Simulation summary

Cs2PoI6 (space group #225) by HSE06 → calculated min. direct gap 2.48 eV
Pt2GaAl2 (space group P-3m1) by PBEsol → phonon-limited electrical resistivity at 300 K in the lowest-resistivity direction 6.46 uOhm cm, ρ_max/ρ_min over crystal directions 2.21, ρ_ph(77 K) from Ziman's resistivity formula 1.31 uOhm cm, temperature coefficient of the phonon-limited resistivity at 300 K 0.37 % per K, Drude relaxation time at 300 K 20.7 fs, PBEsol plasma energy 5.47 eV
SnN2H6Br2 (space group #5) by r2SCAN+rVV10 → density 3.16 g/cm3, energy relative to competing phases 11 meV atom⁻¹, cohesive energy per atom 3.28 eV per atom
Pd4H3 (space group #221) by r2SCAN → ΔE_f -0.06 eV per atom
roaldite (tetrairon nitride) by r2SCAN → transport spin polarisation P_t (negative for minority spin) 29 %
AlLu3N (space group #221) by r2SCAN → r2SCAN electron-phonon resistivity at 300 K in the lowest-resistivity direction 24.18 uOhm cm
SrLiP (space group #194) by r2SCAN+rVV10 → frequency of the lowest-lying optic mode at the zone centre 95 cm-1, max. Gamma-point phonon frequency (incl. LO/TO splitting) 452 cm-1, mean polar phonon frequency 149 cm-1
MgNaBO3 (space group #12) by r2SCAN+rVV10 → frequency of the lowest-lying optic mode at the zone centre -51 cm-1, max. Gamma-point phonon frequency (incl. LO/TO splitting) 1411 cm-1
Au3Rb2Cs (space group #63), element: Cs by a learned potential, harmonic, on a structure that the potential relaxed and DFT didn't → lowest Γ-point optical phonon frequency from a machine-learned potential (negative if imaginary) 20 cm-1, ω_max(Γ) (MLIP, no LO-TO splitting) 92 cm-1, MLIP-predicted frequency of the softest cell-doubling mode (negative for an unstable mode) 16 cm-1, wavenumber of the largest imaginary mode from a machine-learned force field (written as negative, 0 if absent) 0 cm-1, highest phonon frequency from a machine-learned interatomic potential 94 cm-1, average vibrational frequency calculated with a machine-learned force field 53 cm-1
NiSrNa3Ge (space group #11) by r2SCAN → ΔE_f -0.21 eV per atom
CsBC5 (space group Amm2) by r2SCAN → total magnetic moment per atom 0.00 μB per atom
Mg2PI (space group #166) by r2SCAN → density 3.34 g/cm3, energy relative to competing phases 28 meV atom⁻¹, cohesive energy per atom 2.96 eV per atom
cadmium tetraphosphide (space group #14) by DD-r2SCANH with spin-orbit coupling → calculated energy band gap 1.01 eV; vs experiment: band gap = 1.15 eV (monoclinic, polycrystal, thermal gap from electrical measurements, resistivity and Hall constant)
Cd2SeCl2 (space group #164) by r2SCAN+rVV10 (remark: or more) → hole effective mass in the heaviest direction 50 m_0
OsLiB (space group #129) by r2SCAN+rVV10 → density 8.88 g/cm3, energy relative to competing phases 98 meV atom⁻¹, cohesive energy per atom 5.61 eV per atom, total DOS at the Fermi energy 0.39 per eV per atom
ordered Sr0.5Ca0.5TiO3 (space group #63) by r2SCAN+rVV10 → density 4.62 g/cm3, energy relative to competing phases 15 meV atom⁻¹, cohesive energy per atom 6.61 eV per atom
Zn2SbBF4 (space group P212121) by r2SCAN+rVV10 → mean atomic volume 17.5 Å3/atom
Pd2TmSi2 (space group #139) by PBEsol, Reuss's bound at 300 K → Reuss lower bound on the bulk modulus at T = 300 K from GGA-PBEsol 138 GPa
In2NbO5 (space group Pnma) by r2SCAN → mean atomic volume 12.8 Å3/atom
BeGeN2 (space group #26) by HSE06 → mean atomic volume 9.1 Å3/atom
yttrium monotelluride (space group #187) by PBEsol → largest atomic magnetic moment 0.26 Bohr magnetons, volume magnetization μ_0M 0.14 T, magnitude of the spin polarization at the Fermi level 15 %, energy advantage of parallel spin alignment over the best alternative arrangement 7 meV per magnetic atom
KGeClF2 (space group #11), start: r²SCAN by GW (G0W0 from r2SCAN) → calculated energy band gap 6.24 eV
SnCuZrSb (space group #129) by PBEsol → ρ(300 K) 34.1 uOhm cm
PtB2S4 (space group #87) by HSE06 → calculated min. direct gap 3.24 eV